VSnS4 (C2/m, no. 12), free-standing 2D crystal, 2 monolayers by r2SCAN+rVV10 => net moment 0.17 μB/atom